| crystal | space group | method | mean Bader charge (Mn) [e] | mean Bader charge (Ga) [e] | mean Bader charge (Sn) [e] |
|---|---|---|---|---|---|
| tetragonal GaMnSn | I4/mmm | r2SCAN | 0.37 | -0.23 | -0.14 |